First-principles data

* zinc-blende SiGe (F4̄3m, no. 216), Sb-F pair (Sb_Si–Fᵢ), an ordered alloy, in its lowest form at each charge: hybrid DFT (HSE06) (remark: not checked against measurements) formation energy relative to the unstrained crystal at -1.5% hydrostatic volume strain, defect charge 0 149 meV, formation energy relative to the unstrained crystal at +1.5% hydrostatic volume strain, defect charge 0 -144 meV, strain-induced change in formation energy of the defect in charge state 0, most favourable orientation, (001) biaxial strain of -2% 256 meV, strain-induced change in formation energy of the defect in charge state 0, most favourable orientation, (001) biaxial strain of +2% -250 meV, formation energy at -1% strain under [110] uniaxial stress relative to the unstrained crystal, charge state 0, energetically most favourable orientation 47 meV, formation energy at +1% strain under [110] uniaxial stress relative to the unstrained crystal, charge state 0, energetically most favourable orientation -74 meV
* interstitial H in amorphous InGaZnO4 of low density (4.75 g/cm³), Fermi level at the conduction band minimum, against ½H2: HSE06 (relaxed in HSE06) (remark: a learned potential made the glass; not checked against measurements) SD of E_form over sites (charge state +1) 0.24 eV, formation energy standard deviation across sites (charge -1, -1 state restricted to the hydride) 0.35 eV